Computed values

1. HCl adsorbed on fluorinated bixbyite Y2O3(111), with 9.3 F per nm², coverage 0.52 per nm², reacted: split into Cl (on Y) and H (on O), 1 Cl-H bond opened: HSE06-D3//r2SCAN+rVV10 (remark: not checked against measurements; one of several forms of this termination; other products may be lower) reactive adsorption energy from the gas (negative if exothermic) -1.73 eV
2. Cu (space group Fm-3m, no. 225), diffusion of interstitial Cl, exposed to HCl and H2 at 1 bar each, extrapolated from infinite dilution, ignoring compound formation: r2SCAN + harmonic transition-state theory (remark: not checked against measurements; the small cell strains the interstitial, raising its energy; the small cell strains the saddle, raising its energy) log10 permeability in atoms/(m·s) at 100 °C -55.1, log10 permeability in atoms/(m·s) at 400 °C -22.8, log10 permeability in atoms/(m·s) at 800 °C -7.8
3. isolated neutral Cu–Ir diatomic system, lowest electronic state found, relative to the separated-atom limit: scalar-relativistic PBE0 (remark: not checked against measurements) interaction energy at a separation of 0.35 Å 7824.6 eV, interaction energy at a separation of 0.4 Å 5295.2 eV, interaction energy at a separation of 0.45 Å 3713.8 eV, interaction energy at a separation of 0.5 Å 2670.0 eV, interaction energy at a separation of 0.6 Å 1412.1 eV, interaction energy at a separation of 0.7 Å 764.4 eV
4. the gas-phase reaction Al(CH3O)Cl2 → AlCl2 + CH3O: r2SCAN+rVV10//PBE0-D3(BJ) (remark: not checked against measurements) reaction enthalpy Δ_rH at T = 298 K 441.6 kJ/mol
5. isolated neutral P–Ge diatomic system, best candidate found for the electronic ground state: scalar-relativistic r2SCAN highest occupied one-electron energy level at an internuclear separation of 0.2 Å -4.60 eV, highest occupied one-electron energy level at an internuclear separation of 0.25 Å -3.63 eV, highest occupied one-electron energy level at an internuclear separation of 0.3 Å -3.13 eV, highest occupied one-electron energy level at an internuclear separation of 0.35 Å -3.27 eV, highest occupied one-electron energy level at an internuclear separation of 0.4 Å -3.53 eV, highest occupied one-electron energy level at an internuclear separation of 0.45 Å -2.83 eV
6. monoclinic (P21/c) HfO2 with Sr on 3.12% of the cation sites and compensating vacancies on 1.56% of the O sites, clamped to the polar phase's (001) plane at -3% biaxial strain, in its own lowest orientation, one quasi-random Hf31SrO63 cell: r2SCAN+rVV10 (remark: not checked against measurements) direction-averaged clamped-strain static permittivity 16.5, clamped static out-of-plane κ for the long axis along the film normal and the 2-fold axis in the film plane 14.7, direction-averaged optical permittivity 4.59, minimum principal value of the static relative permittivity tensor at fixed strain 14.2, intermediate principal clamped static permittivity ε^S 17.3, maximum principal static dielectric constant, strain-clamped 18.1
7. elementary step Ru(OH)* + * → Ru* + OH* on Ru(10-11): optB88-vdW//rev-vdW-DF2 (remark: the same calculation in rev-vdW-DF2 missed its lab check) activation barrier relative to the adsorbed reactant 0.76 eV
8. formation of the N⁺/CF⁻ ion pair in electron collisions with free FCN molecules, parent molecule: cyanogen fluoride: r2SCAN-D4//ωB97X-D3(BJ) (remark: not checked against measurements) minimum energy thermochemically required for the reaction at 0 K 21.23 eV
9. hydroxylated m-ZrO2(-111) surface (4.5 bridging OH/nm²), reaction [C4H9O]* + Ru(tmm)(CO)3 → [C4H9O]Ru(tmm)(CO)2* + CO (Ru(tmm)(CO)3 = tricarbonyl(trimethylenemethane)ruthenium) at a full inhibitor layer of butanal (bound by butanal + H* → C4H9O*; 3.0 per nm²), 1.33 nm² supercell: rev-vdW-DF2//r2SCAN+rVV10 (remark: not checked against measurements; the separated products may be too high) energy of the separated products relative to the separated reactants 1.61 eV
10. amorphous Al2O3 with 7.2 F per nm², reaction F* + SiMe3(NMe2) → NMe2* + SiMe3F (SiMe3(NMe2) = (dimethylamino)trimethylsilane), 1.11 nm² cell, gas at 10 Pa: transition-state theory on optB88-vdW//r2SCAN+rVV10 (remark: r2SCAN+rVV10 missed its lab check on sticking probabilities; one patch of a glass that a learned potential made; other bonds change too; the slab has a lower form) log10 of the net turnover frequency in s⁻¹ at 150 °C, neglecting competing reactions -9.6, log10 of the net turnover frequency in s⁻¹ at 250 °C, neglecting competing reactions -4.3, log10 of the net turnover frequency in s⁻¹ at 350 °C, neglecting competing reactions -1.7, log10 of the net turnover frequency in s⁻¹ at 450 °C, neglecting competing reactions -1.6
11. gas-phase reaction SeMe2 → SeMe + Me: a collision-limit estimate on PBE0-D3(BJ) (remark: not checked against measurements) log10 of the upper limit to the high-pressure-limit rate constant (s⁻¹) at 200 °C -10.6, log10 of the upper limit to the high-pressure-limit rate constant (s⁻¹) at 300 °C -5.6, log10 of the upper limit to the high-pressure-limit rate constant (s⁻¹) at 400 °C -2.1
12. the aqueous cleavage of the Si-O bond of Si(OH)3-OAl(OH)3⁻ (a cluster model of a silicate of Al) by HF, 3 further explicit waters, etchant at 1 mol/L, associative path: LC-ωPBE-D3(BJ)/SMD//B3LYP-D4 (remark: this method missed its lab check; includes the metal's uptake of water; the metal may hold too few waters; forms with a further bridge, which can be much lower, were left out) ΔG_PC relative to isolated reactants (T = 25 °C) 8.2 kJ/mol
13. PF3 neutral loss (Pt(PF3)4⁻ → Pt(PF3)3⁻, gas phase): ωB97M-V//ωB97X-D3(BJ) (remark: not checked against measurements) reaction energy for dissociation at 0 K 0.21 eV
14. short-circuited RuO2(101)/wz-AlN(0001)/RuO2(101) heterostructure with each electrode terminated by its O plane, 8-cation-layer single-domain film, rutile-type RuO2 coherently strained to it: LDA on r2SCAN+rVV10 geometries (remark: the same calculation in r2SCAN+rVV10 missed its lab check; an electrode reconstructed; an interface reacted; includes any change in the interface's bonding) change in electron Schottky barrier height on polarization reversal (P away from minus toward the electrode) 1.22 eV
15. amorphous indium gallium oxide with an atomic In:Ga ratio of 3:1, H atom (of a hydroxyl; nearest O at 0.978 and 1.88 Å; its O has Ga at 1.91 Å (which has 5 O), Ga at 1.95 Å (5 O)) at interstitial H (charge +1; as a hydroxyl; nearest metals Ga at 2.4 Å, In at 2.5 Å, Ga at 2.5 Å, In at 2.6 Å and In at 3.3 Å): LAK on r2SCAN geometries (remark: such values missed their lab check, which had only other elements; a learned potential made the glass) ²H C_Q 0.243 MHz, asymmetry η_Q of the quadrupole coupling tensor 0.10
16. gaseous IrCl⁻, quartet, anion of: iridium monochloride: ωB97X-D3(BJ) (remark: a ground state's spin is unsure) distance between Ir and Cl 2.368 angstrom
17. Mo((CH3)3CN)2(N(CH3)2)2 adsorbed on Mo(110) precovered with 4.6 NH per nm², 1.75 nm² cell: rev-vdW-DF2 shortest bond between an Mo atom of the adsorbate and an Mo atom of the surface 2.68 angstrom, d_min(N–Mo), adsorbate N to surface Mo 1.98 angstrom, length of the longest C-C bond within the adsorbed species 1.55 angstrom, longest Mo–N bond in the adsorbed species 2.19 angstrom, longest C–N bond in the adsorbed species 1.49 angstrom
18. C2H2(ads) on TaSi2(10-12) with Si termination: rev-vdW-DF2 d_min(C–Si), adsorbate C to surface Si 1.86 angstrom, d_min(C–Ta), adsorbate C to surface Ta 2.45 angstrom, intra-adsorbate C–H bond length 1.10 angstrom, C–C bond length in the adsorbate 1.40 angstrom
19. baddeleyite-type HfO2, F substituting for O (F_O), Wyckoff position 4e, coordinated by 3 Hf and 1 O at an average distance of 2.19 Å: DD-RSH-CAM (remark: a charge may not be stable; this method missed its lab check) (0/+1) donor level above the valence band 6.28 eV, (0/+1) donor level below the conduction band 0.50 eV, (-1/0) acceptor level above the valence band 6.38 eV, (-1/0) acceptor level below the conduction band 0.40 eV
20. amorphous indium zinc oxide with an atomic In:Zn ratio of 1:3, Zn atom (bonded to 4 O; 3.11 Å from the defect) at interstitial H (charge -1; as a hydroxyl; nearest metals Zn at 2.0 Å, Zn at 2.2 Å, Zn at 2.6 Å, In at 2.6 Å and Zn at 2.7 Å): r2SCAN (remark: not checked against measurements; a learned potential made the glass; it may ionize in a larger cell; metals trap two of the electrons, and in HSE06 such forms are almost never as stable as charge +1; without the cell's charged background, about 0.2 eV higher per unit of positive charge; with the core hole its sign may differ) ΔE_B(Zn 1s, initial state) with respect to the pristine-film Zn average -0.28 eV, initial-state Zn 1s core-level binding energy shift relative to the same atom in the defect-free structure -0.05 eV
21. NH3 adsorbed on Si(100)-(2×1), with one H on each dimer atom, coverage 0.85 per nm², intact: HSE06-D3//r2SCAN+rVV10 (remark: not checked against measurements) energy of adsorption, negative when adsorption is favorable -0.27 eV
22. reaction SbF2(g) + e⁻ → SbF⁺(g) + F⁻(g) + e⁻: B2GP-PLYP-D3(BJ)//ωB97X-D3(BJ) (remark: not checked against measurements) minimum energy thermochemically required for the reaction at 0 K 9.69 eV
23. interstitial N at the coincidence interface of tetragonal MoSi2(110) with Ru(0001), most stable site, 1 solute atom per 1.24 nm² of interface area, commensurate at 7:19 surface cells, rotation 4.2°, ε(Ru) = 1.6% and 1.3%: r2SCAN (remark: an idealized interface, with no sites tried inside the Ru) d_min(N-Si) at the N solute 1.92 angstrom, d_min(N-Ru) at the N solute 1.93 angstrom, d_min(N-Mo) at the N solute 2.06 angstrom, atoms-in-molecules (AIM) charge of the N solute atom -1.42 e, V_Vor(N solute) 8.8 Å³
24. Si30C10O55H30 supercell representing OSG (SiCOH) with 1 terminal methyl per 3 Si, one HF molecule, lowest-energy interstitial site of one cell, centre 2.65 Å from the nearest pristine host atom, shortest contact with the host H···O 1.70 Å: r2SCAN+rVV10 (remark: not checked against measurements; the glass is a bond-switching model) E_sol (vs. free gas, < 0 if bound) -0.55 eV, ZPE correction to the solution energy 0.07 eV